compound & space group & case & functional & remark & surface formation energy [J/m2] \\
\hline
Ca₃IrO(110) surface & Pm-3m & terminated at a different atomic plane & r²SCAN & - & 1.06 \\
B2 AuZn(110) surface & - & - & r²SCAN & - & 0.90 \\
B2 YMg & Pm-3m & (110) surface & r²SCAN & - & 1.05 \\
LaNiBC & P4/nmm & (001) surface, no spin & r²SCAN & - & 0.91 \\
TlScSe₂(0001) surface & P6₃/mmc & - & r²SCAN+rVV10 & - & 0.34 \\
LiPtAl₂(331) surface & Fm-3m & - & PBE & - & 1.21 \\
AcOBr(001) surface & P4/nmm & - & r²SCAN+D4 & - & 0.31 \\
BaSn2 & P-3m1 & (01-11) surface & PBE & - & 0.41 \\
InZrTe₂(01-18) surface & R3m & - & r²SCAN+rVV10 & perhaps lowered by a distortion & 0.43 \\
Pd2TiAl & P63/mmc & (10-13) surface & r²SCAN & - & 1.77 \\
AcThB2C2 & P2/m & (11-1) surface & r²SCAN & - & 0.79 \\
CrTiO₅(110) surface & Cmc2₁ & NSP calculation & r²SCAN+rVV10 & - & 0.41 \\
YCu₂(121) surface & Imma & - & r²SCAN+rVV10 & - & 1.43 \\
Cs₂NiCuAs₂(011) surface & Pmc2₁ & - & r²SCAN & - & 0.26 \\
K₂Pt₃(0001) surface & P-3m1 & - & r²SCAN+rVV10 & - & 0.13 \\
B19 MoPt(100) surface & - & - & PBE & - & 2.29 \\
Hg5In2Te8 & I-4m2 & (001) surface, another cut & PBE & - & 0.43 \\
LaB₂(11-21) surface & P6/mmm & - & PBE & - & 0.61 \\
Ir3Ge7-type Mo₃Sb₇(411) surface & - & - & r²SCAN & - & 0.95 \\
Tl3AlF6 & I4/m & (112) surface & r²SCAN+rVV10 & - & 0.35 \\
O3-NaCoO₂(10-11) surface & R-3m & NSP calculation & r²SCAN+rVV10 & - & 1.84 \\
CaIr2Si2 & I4/mmm & (001) surface, another cut & r²SCAN & - & 1.36 \\
Ca₃Ir₄Ge₄(100) surface & I-43m & - & r²SCAN+rVV10 & - & 1.67 \\
Li5TeI3 & P-3m1 & (0001) surface & r²SCAN+rVV10 & - & 0.08 \\